Relaxed structures from a DFT study of Hf on Ge's site at the 90° Shockley partial in Ge (Fd-3m)

They can include metastable forms and reference structures, such as a clean host or a free molecule. Learned potentials proposed many of the starting structures, and made any amorphous part.

The defect in the dipole's cell (Ge575Hf), relaxed in r2SCAN:
576
Lattice="19.6782 -19.7375 0.0104 21.9969 19.7375 -0.0297 0 0 16.0607" pbc="T T T"
Ge 20.504 -16.853 0.015
Ge 22.785 -16.017 0.013
Ge 15.737 -13.562 0.011
Ge 22.695 -13.559 0.009
Ge 18.055 -12.735 0.013
Ge 24.973 -12.694 0.006
Ge 11.021 -10.296 0.021
Ge 18.025 -10.269 0.009
Ge 24.945 -10.252 0.002
Ge 20.346 -9.45 0.007
Ge 20.376 -6.989 0.008
Ge 27.268 -6.997 -0.007
Ge 15.735 -6.159 0.002
Ge 22.701 -6.166 0.004
Ge 29.574 -6.193 0.016
Ge 8.615 -6.143 0.009
Ge 8.529 -3.667 -0.002
Ge 15.836 -3.689 0.003
Ge 22.806 -3.706 0.005
Ge 29.609 -3.748 0.025
Ge 3.829 -2.876 0.021
Ge 18.209 -2.88 0.002
Ge 25.139 -2.887 -0.003
Ge 18.522 -0.427 0.009
Ge 1.127 0.418 0.031
Ge 20.857 0.415 -0.01
Ge 35.525 2.824 0.003
Ge 7.671 2.918 -0.005
Ge 21.153 2.867 0.001
Ge 14.357 3.019 0.016
Ge 30.624 3.583 0.039
Ge 23.501 3.697 0
Ge 37.827 3.71 -0.005
Ge 16.66 3.764 0.003
Ge 30.654 6.087 0.015
Ge 16.719 6.201 0.006
Ge 23.61 6.161 -0.003
Ge 33.002 6.936 -0.01
Ge 19.025 7.006 -0.001
Ge 25.952 6.973 0.001
Ge 25.986 9.444 -0.003
Ge 12.147 9.457 -0.011
Ge 19.043 9.454 0.003
Ge 14.442 10.257 0.03
Ge 21.348 10.285 0.016
Ge 28.321 10.26 0.01
Ge 21.313 12.745 -0.007
Ge 28.293 12.739 -0.004
Ge 16.715 13.511 -0.014
Ge 23.619 13.567 -0.011
Ge 23.522 16.028 -0.013
Ge 18.887 16.851 -0.009
Ge 3.493 -0.412 0.082
Ge 7.949 0.45 0.072
Ge 14.428 12.69 0.058
Ge 31.919 -2.984 0.151
Ge 13.925 0.641 0.274
Ge 32.481 -0.643 0.68
Ge 11.605 0.649 1.304
Ge 34.79 -0.627 1.722
Ge 11.042 3.001 1.84
Ge 12.201 -6.082 1.943
Ge 12.236 -3.576 1.874
Ge 24.343 0.401 1.937
Ge 8.713 7.066 1.937
Ge 17.047 -16.846 2.021
Ge 19.342 -16.011 2.024
Ge 19.236 -13.555 2.018
Ge 26.122 -13.528 1.998
Ge 14.508 -12.793 2.018
Ge 21.538 -12.731 2.015
Ge 14.512 -10.297 2.01
Ge 21.504 -10.274 2.011
Ge 28.368 -10.25 1.982
Ge 16.848 -9.462 2.019
Ge 30.677 -9.494 2.001
Ge 9.845 -9.437 2.025
Ge 23.806 -9.441 2.012
Ge 30.678 -7.076 2.008
Ge 16.879 -6.983 2.022
Ge 23.835 -6.99 2.01
Ge 9.848 -6.926 2.012
Ge 19.223 -6.171 2.017
Ge 26.145 -6.176 2.003
Ge 5.034 -3.688 2.034
Ge 19.329 -3.703 2.02
Ge 26.239 -3.725 2.005
Ge 35.217 -3.016 2.009
Ge 21.678 -2.878 2.009
Ge 28.549 -2.915 2.042
Ge 7.355 -2.826 2.043
Ge 14.68 -2.816 1.987
Ge 28.809 -0.452 1.96
Ge 21.969 -0.423 1.99
Ge 17.493 0.424 2.038
Ge 39.368 0.43 1.986
Ge 4.263 2.887 2.014
Ge 17.719 2.881 2.015
Ge 24.66 2.856 1.994
Ge 34.174 3.533 2
Ge 27.054 3.643 1.989
Ge 20.042 3.704 2.01
Ge 6.507 3.768 1.98
Ge 13.271 3.898 1.997
Ge 27.129 6.126 1.997
Ge 34.163 6.054 1.992
Ge 20.146 6.162 2.007
Ge 13.296 6.303 2.01
Ge 29.493 6.92 2.038
Ge 15.606 7.035 2.014
Ge 22.467 6.991 2.005
Ge 29.513 9.426 2.014
Ge 15.605 9.462 2.025
Ge 22.503 9.454 2.005
Ge 17.898 10.282 2.008
Ge 24.824 10.28 2.003
Ge 17.862 12.727 2.006
Ge 24.795 12.747 2
Ge 20.149 13.562 2
Ge 27.117 13.58 2.003
Ge 20.048 16.013 1.991
Ge 22.328 16.851 1.992
Ge 22.015 19.313 2.002
Ge 32.964 -6.279 2.102
Ge 15.179 -0.385 2.085
Ge 4.668 0.435 2.088
Ge 31.715 2.761 2.113
Ge 32.952 -3.856 2.161
Ge 7.083 -0.355 2.196
Ge 31.102 0.353 2.416
Ge 11.741 -0.356 3.607
Ge 35.755 0.358 3.826
Ge 11.132 -2.764 3.909
Ge 38.169 -0.425 3.931
Ge 27.665 0.378 3.937
Ge 9.885 3.854 3.861
Ge 9.87 6.277 3.92
Ge 20.513 -16.848 4.031
Ge 22.791 -16.009 4.031
Ge 15.729 -13.581 4.021
Ge 22.69 -13.559 4.023
Ge 18.05 -12.749 4.023
Ge 24.977 -12.728 4.016
Ge 11.02 -10.303 4.023
Ge 18.025 -10.283 4.021
Ge 24.937 -10.285 4.016
Ge 20.346 -9.461 4.019
Ge 27.228 -9.468 3.999
Ge 13.345 -9.428 4.006
Ge 20.378 -7 4.018
Ge 27.234 -7.042 4.01
Ge 13.355 -6.923 3.985
Ge 29.542 -6.308 4.013
Ge 22.698 -6.17 4.016
Ge 8.685 -6.055 4.03
Ge 15.717 -6.13 4.026
Ge 29.57 -3.903 4.026
Ge 36.331 -3.768 4.042
Ge 22.803 -3.714 4.011
Ge 15.791 -3.648 4.034
Ge 8.671 -3.533 4.023
Ge 3.799 -2.886 4.031
Ge 18.185 -2.864 4.029
Ge 25.126 -2.895 4.005
Ge 3.475 -0.422 4.036
Ge 25.354 -0.44 3.979
Ge 1.148 0.427 4.01
Ge 20.875 0.413 4.032
Ge 28.166 2.81 4.034
Ge 35.487 2.828 3.98
Ge 14.293 2.908 3.981
Ge 21.166 2.868 4.014
Ge 7.62 3.016 4.013
Ge 16.605 3.711 4.018
Ge 23.516 3.694 4.002
Ge 37.809 3.688 3.989
Ge 16.696 6.165 4.019
Ge 23.622 6.164 4.009
Ge 33.002 6.924 4.01
Ge 19.007 6.982 4.012
Ge 25.968 6.979 4.002
Ge 12.156 7.072 4.013
Ge 19.032 9.435 4.01
Ge 12.14 9.49 4.017
Ge 26.005 9.46 4.006
Ge 14.45 10.247 4.033
Ge 21.336 10.273 3.991
Ge 28.346 10.295 4.012
Ge 21.304 12.734 4.006
Ge 28.341 12.792 4.004
Ge 16.713 13.526 4.023
Ge 23.608 13.556 4.005
Ge 23.502 16.014 3.999
Ge 18.892 16.865 3.99
Ge 18.502 -0.411 4.085
Ge 14.035 0.446 4.063
Ge 30.611 3.573 4.147
Ge 30.648 6.078 4.079
Ge 14.444 12.668 4.074
Ge 31.798 -3.005 4.183
Ge 8.049 0.628 4.299
Ge 31.237 -0.652 4.719
Ge 10.359 0.64 5.34
Ge 28.917 -0.647 5.749
Ge 39.347 0.414 5.94
Ge 10.919 2.981 5.869
Ge 17.017 -16.86 6.032
Ge 19.32 -16.027 6.036
Ge 19.224 -13.567 6.035
Ge 26.122 -13.51 6.038
Ge 14.555 -12.74 6.028
Ge 21.529 -12.743 6.032
Ge 14.531 -10.262 6.014
Ge 21.493 -10.286 6.031
Ge 28.382 -10.26 6.001
Ge 23.795 -9.459 6.023
Ge 30.681 -9.462 6.037
Ge 9.857 -9.442 6.029
Ge 16.863 -9.447 6.025
Ge 16.893 -6.978 6.022
Ge 23.816 -7.012 6.025
Ge 30.677 -7.041 6.045
Ge 9.849 -6.936 6.032
Ge 19.234 -6.169 6.024
Ge 26.122 -6.208 6.018
Ge 12.197 -6.089 6.009
Ge 26.183 -3.772 6.02
Ge 5.017 -3.708 6.027
Ge 19.343 -3.709 6.022
Ge 12.224 -3.587 5.983
Ge 28.484 -3.025 6.007
Ge 21.691 -2.88 6.021
Ge 35.168 -2.918 6.028
Ge 7.319 -2.821 6.019
Ge 34.892 -0.45 5.951
Ge 21.986 -0.429 6.031
Ge 24.323 0.404 6.007
Ge 4.27 2.901 6.028
Ge 17.704 2.872 6.028
Ge 24.645 2.851 6.007
Ge 13.229 3.742 5.997
Ge 20.037 3.694 6.018
Ge 27.011 3.682 6.019
Ge 34.315 3.666 6.025
Ge 6.519 3.794 6.041
Ge 34.232 6.142 6.014
Ge 13.262 6.187 6.005
Ge 20.142 6.156 6.019
Ge 27.112 6.154 6.022
Ge 8.731 7.046 5.956
Ge 15.568 6.988 6.027
Ge 22.466 6.982 6.019
Ge 15.569 9.428 6.035
Ge 22.494 9.451 5.982
Ge 29.525 9.45 6.015
Ge 17.862 10.247 6.003
Ge 24.824 10.268 6.016
Ge 17.864 12.693 6.014
Ge 24.791 12.735 6.009
Ge 20.131 13.593 5.991
Ge 27.11 13.563 6.01
Ge 20.049 16.042 5.997
Ge 22.339 16.858 6.007
Ge 22.037 19.324 5.981
Ge 32.975 -6.266 6.088
Ge 32.952 -3.844 6.142
Ge 14.635 -2.815 6.066
Ge 6.803 -0.383 6.129
Ge 4.5 0.434 6.067
Ge 17.321 0.427 6.095
Ge 31.992 2.8 6.137
Ge 29.47 6.961 6.051
Ge 14.895 -0.347 6.202
Ge 32.613 0.387 6.433
Ge 10.229 -0.388 7.619
Ge 10.855 -2.801 7.914
Ge 27.948 0.341 7.85
Ge 36.038 0.384 7.924
Ge 9.889 3.843 7.911
Ge 21.286 10.346 7.915
Ge 20.504 -16.853 8.045
Ge 22.786 -16.017 8.043
Ge 15.736 -13.563 8.042
Ge 22.695 -13.559 8.04
Ge 18.055 -12.736 8.044
Ge 24.974 -12.693 8.037
Ge 11.015 -10.296 8.045
Ge 18.024 -10.269 8.04
Ge 24.947 -10.252 8.034
Ge 13.35 -9.454 8.024
Ge 20.345 -9.45 8.038
Ge 27.248 -9.435 8.008
Ge 13.38 -6.966 8
Ge 20.376 -6.988 8.038
Ge 27.269 -6.995 8.025
Ge 15.734 -6.16 8.032
Ge 22.7 -6.165 8.034
Ge 29.575 -6.193 8.047
Ge 8.618 -6.141 8.038
Ge 36.322 -3.793 8.01
Ge 8.533 -3.664 8.027
Ge 15.834 -3.691 8.032
Ge 22.805 -3.704 8.034
Ge 18.208 -2.883 8.031
Ge 25.138 -2.882 8.025
Ge 18.521 -0.432 8.038
Ge 25.522 -0.439 7.957
Ge 38.341 -0.429 7.985
Ge 20.857 0.409 8.017
Ge 28.21 2.809 7.986
Ge 35.526 2.822 8.034
Ge 7.672 2.921 8.024
Ge 21.152 2.86 8.028
Ge 14.354 3.018 8.045
Ge 23.511 3.666 8.011
Ge 37.827 3.709 8.026
Ge 16.657 3.762 8.033
Ge 23.619 6.119 8.015
Ge 30.653 6.088 8.043
Ge 16.718 6.2 8.035
Ge 9.864 6.264 7.965
Ge 33.001 6.936 8.019
Ge 12.162 7.037 8.008
Ge 19.024 7.002 8.027
Ge 25.954 6.972 8.033
Ge 26.033 9.448 8.01
Ge 12.155 9.457 8.016
Ge 19.013 9.457 8.008
Ge 28.356 10.261 8.02
Ge 28.296 12.742 8.024
Ge 21.296 12.788 7.99
Ge 16.717 13.51 8.014
Ge 23.622 13.568 8.017
Ge 23.524 16.029 8.017
Ge 18.892 16.842 8.013
Ge 29.61 -3.747 8.056
Ge 3.831 -2.872 8.05
Ge 3.495 -0.409 8.112
Ge 1.128 0.418 8.062
Ge 7.952 0.454 8.1
Ge 30.623 3.584 8.068
Ge 14.453 10.255 8.053
Ge 14.431 12.688 8.086
Ge 31.92 -2.985 8.183
Ge 13.923 0.64 8.304
Ge 32.482 -0.643 8.711
Ge 11.603 0.65 9.334
Ge 34.792 -0.63 9.753
Ge 12.233 -3.579 9.905
Ge 11.041 3.002 9.871
Ge 19.236 -13.556 10.048
Ge 26.124 -13.526 10.029
Ge 14.506 -12.794 10.049
Ge 21.538 -12.731 10.045
Ge 14.506 -10.297 10.041
Ge 21.504 -10.274 10.042
Ge 28.375 -10.249 10.012
Ge 16.843 -9.463 10.05
Ge 30.687 -9.495 10.032
Ge 23.806 -9.44 10.042
Ge 30.682 -7.076 10.039
Ge 23.835 -6.989 10.041
Ge 9.847 -6.926 10.043
Ge 19.222 -6.172 10.047
Ge 26.144 -6.171 10.033
Ge 12.2 -6.083 9.973
Ge 26.237 -3.719 10.035
Ge 35.221 -3.018 10.039
Ge 21.677 -2.879 10.039
Ge 14.675 -2.823 10.017
Ge 28.807 -0.451 9.99
Ge 21.968 -0.424 10.02
Ge 24.341 0.4 9.967
Ge 39.367 0.424 10.017
Ge 4.264 2.888 10.044
Ge 17.697 2.854 10.045
Ge 24.661 2.853 10.024
Ge 34.173 3.532 10.03
Ge 27.055 3.642 10.019
Ge 20.014 3.658 10.041
Ge 6.509 3.77 10.01
Ge 13.27 3.898 10.027
Ge 20.108 6.102 10.037
Ge 27.133 6.124 10.027
Ge 34.162 6.054 10.023
Ge 13.297 6.303 10.04
Ge 22.438 6.837 10.036
Ge 15.607 7.034 10.044
Ge 8.715 7.067 9.967
Hf 22.508 9.445 10.032
Ge 29.517 9.425 10.045
Ge 17.9 10.283 10.038
Ge 24.967 10.327 10.036
Ge 17.862 12.727 10.036
Ge 24.828 12.781 10.031
Ge 20.148 13.563 10.029
Ge 27.14 13.612 10.033
Ge 20.049 16.013 10.021
Ge 22.33 16.85 10.022
Ge 22.016 19.312 10.032
Ge 17.047 -16.85 10.052
Ge 19.341 -16.012 10.054
Ge 9.846 -9.437 10.056
Ge 16.877 -6.984 10.052
Ge 32.969 -6.281 10.132
Ge 5.049 -3.665 10.064
Ge 19.328 -3.705 10.051
Ge 28.549 -2.913 10.072
Ge 7.369 -2.812 10.073
Ge 15.169 -0.395 10.115
Ge 4.672 0.437 10.118
Ge 17.481 0.404 10.068
Ge 31.712 2.762 10.144
Ge 29.495 6.92 10.068
Ge 15.608 9.462 10.055
Ge 32.956 -3.857 10.191
Ge 7.091 -0.346 10.227
Ge 31.101 0.353 10.445
Ge 11.739 -0.356 11.638
Ge 11.133 -2.764 11.941
Ge 35.757 0.355 11.856
Ge 9.886 3.855 11.892
Ge 24.978 -12.728 12.047
Ge 24.938 -10.285 12.045
Ge 20.345 -9.461 12.049
Ge 27.23 -9.467 12.027
Ge 13.34 -9.428 12.039
Ge 20.378 -6.999 12.049
Ge 27.234 -7.04 12.039
Ge 13.354 -6.924 12.016
Ge 29.543 -6.308 12.043
Ge 22.697 -6.169 12.047
Ge 22.802 -3.712 12.043
Ge 25.124 -2.889 12.038
Ge 25.351 -0.433 12.015
Ge 38.172 -0.432 11.965
Ge 1.149 0.427 12.04
Ge 27.664 0.379 11.969
Ge 35.487 2.825 12.01
Ge 14.29 2.907 12.012
Ge 21.164 2.861 12.047
Ge 7.62 3.02 12.046
Ge 16.602 3.708 12.049
Ge 37.809 3.687 12.019
Ge 9.872 6.278 11.951
Ge 33.001 6.924 12.042
Ge 19.005 6.979 12.045
Ge 25.97 6.978 12.031
Ge 12.158 7.072 12.044
Ge 28.345 12.796 12.038
Ge 23.609 13.557 12.037
Ge 23.504 16.014 12.029
Ge 18.898 16.855 12.029
Ge 20.513 -16.848 12.061
Ge 22.792 -16.008 12.062
Ge 15.728 -13.582 12.051
Ge 22.691 -13.559 12.053
Ge 18.049 -12.75 12.053
Ge 11.013 -10.303 12.059
Ge 18.024 -10.283 12.051
Ge 8.689 -6.053 12.062
Ge 15.716 -6.132 12.057
Ge 29.57 -3.903 12.056
Ge 36.333 -3.769 12.074
Ge 15.789 -3.65 12.065
Ge 8.674 -3.53 12.055
Ge 3.802 -2.882 12.061
Ge 18.184 -2.868 12.06
Ge 3.476 -0.419 12.067
Ge 18.5 -0.415 12.117
Ge 14.033 0.444 12.094
Ge 20.874 0.408 12.066
Ge 28.165 2.81 12.067
Ge 23.525 3.663 12.051
Ge 23.631 6.123 12.052
Ge 30.647 6.079 12.111
Ge 16.695 6.163 12.051
Ge 18.999 9.437 12.065
Ge 12.149 9.491 12.051
Ge 26.055 9.464 12.056
Ge 14.461 10.245 12.071
Ge 21.273 10.328 12.15
Ge 28.382 10.297 12.063
Ge 14.447 12.667 12.106
Ge 21.287 12.772 12.066
Ge 16.716 13.525 12.055
Ge 31.799 -3.005 12.212
Ge 30.61 3.573 12.179
Ge 8.05 0.633 12.333
Ge 31.237 -0.653 12.749
Ge 10.359 0.641 13.373
Ge 28.917 -0.648 13.779
Ge 10.92 2.982 13.901
Ge 14.531 -10.262 14.044
Ge 28.382 -10.26 14.03
Ge 26.122 -6.208 14.047
Ge 12.197 -6.09 14.041
Ge 12.223 -3.587 14.016
Ge 28.484 -3.025 14.037
Ge 34.892 -0.45 13.982
Ge 39.348 0.414 13.972
Ge 13.229 3.742 14.029
Ge 20.036 3.694 14.05
Ge 34.232 6.142 14.045
Ge 13.263 6.187 14.037
Ge 8.731 7.046 13.986
Ge 22.466 6.981 14.044
Ge 24.823 10.267 14.044
Ge 17.863 12.693 14.049
Ge 24.791 12.735 14.041
Ge 27.11 13.563 14.042
Ge 22.339 16.857 14.038
Ge 22.037 19.323 14.012
Ge 17.017 -16.861 14.062
Ge 19.32 -16.027 14.066
Ge 19.224 -13.567 14.064
Ge 26.122 -13.51 14.069
Ge 14.555 -12.74 14.058
Ge 21.529 -12.743 14.062
Ge 21.493 -10.286 14.06
Ge 23.795 -9.459 14.051
Ge 30.681 -9.462 14.067
Ge 9.857 -9.442 14.075
Ge 16.863 -9.447 14.056
Ge 16.893 -6.978 14.053
Ge 23.816 -7.012 14.055
Ge 30.677 -7.041 14.075
Ge 9.85 -6.936 14.066
Ge 32.975 -6.266 14.118
Ge 19.234 -6.169 14.055
Ge 26.182 -3.772 14.05
Ge 5.017 -3.709 14.058
Ge 19.343 -3.708 14.055
Ge 21.69 -2.88 14.054
Ge 35.168 -2.918 14.058
Ge 7.319 -2.821 14.05
Ge 14.635 -2.815 14.098
Ge 21.985 -0.429 14.066
Ge 4.5 0.434 14.099
Ge 17.32 0.427 14.126
Ge 24.323 0.404 14.051
Ge 4.27 2.901 14.059
Ge 17.704 2.871 14.058
Ge 24.645 2.852 14.065
Ge 27.011 3.682 14.054
Ge 34.315 3.666 14.055
Ge 6.519 3.794 14.074
Ge 20.141 6.156 14.051
Ge 27.112 6.154 14.052
Ge 15.569 6.988 14.06
Ge 29.469 6.961 14.085
Ge 15.569 9.428 14.085
Ge 22.493 9.451 14.082
Ge 29.524 9.45 14.074
Ge 17.863 10.248 14.068
Ge 20.132 13.59 14.065
Ge 20.05 16.04 14.05
Ge 32.952 -3.844 14.172
Ge 6.803 -0.383 14.159
Ge 14.894 -0.347 14.233
Ge 31.992 2.8 14.168
Ge 32.613 0.387 14.462
Ge 10.228 -0.39 15.651
Ge 10.853 -2.802 15.947
Ge 27.949 0.34 15.882
Ge 9.887 3.841 15.942
Ge 27.246 -9.436 16.037
Ge 13.382 -6.965 16.032
Ge 36.319 -3.792 16.042
Ge 25.525 -0.445 15.993
Ge 38.338 -0.423 16.019
Ge 36.036 0.387 15.955
Ge 28.212 2.808 16.018
Ge 9.862 6.263 15.996
Ge 12.16 7.037 16.039
Ge 13.355 -9.453 16.057
